Li2MnCl4 in I-42m, no. 121
functional: SOGGA
enthalpy of formation: -1.4 eV per atom

CuGa2PS2 in I-4m2, no. 119, under uniaxial strain of +1.5% in the [001] direction
functional: revTPSS
mean atomic volume: 19 Å³/atom

PdNiIn2Bi in P3m1, no. 156, (10-10) plane strained biaxially by +1.5%
functional: r2SCAN meta-GGA
c lattice constant: 6.019 Å
theoretical density: 9.596 g/cm³
average nearest-neighbor distance ⟨d_NN⟩: 2.746 Å
shortest In–X distance (X in the first shell): 2.718 Å
maximum first-shell In–neighbour separation r_max: 3.311 Å
lattice strain perpendicular to the (10-10) planes: -1.901 %

ordered In0.25Ga0.75Ni in R-3m, no. 166
functional: r2SCAN meta-GGA
theoretical E_g: 0.0 eV

MgCu2ZnO4 in C2
functional: SevenNet-l3i5 (machine-learned potential)
mean atomic volume: 11 Å³/atom

chalcopyrite CuBSe2, (100) plane strained biaxially by -0.5%
functional: HSE06 hybrid DFT
theoretical E_g: 2.4 eV

ScTi2As in Cmcm, no. 63
functional: DFT (PBEsol)
magnetic moment: 0.1 Bohr magnetons per atom

KGeBiI6 in P312
functional: DFT (PBEsol)
mean atomic volume: 43 Å³/atom

LaCoSb in I41md, no. 109
functional: HISS
remark: doubtful: it relaxed to a cell whose proportions differ from the given one's by over 8%
density of electronic states g(E) within roughly 0.2 eV on either side of the Fermi level: 0.445 states/eV per atom

Mn4SSe3 in Amm2, on the lattice of Zn4SSe3
functional: DFT (PBEsol)
magnetic moment: 2.2 Bohr magnetons per atom

Nb3WFe2 in P4/mmm, no. 123
functional: PBEsol+DMFT
theoretical E_g: 0.0 eV

InGe2Te3 in Immm, +1.5% biaxial strain in the (001) plane
functional: HISS+SOC
density of electronic states g(E) within roughly 0.2 eV on either side of the Fermi level: 0.318 states/eV per atom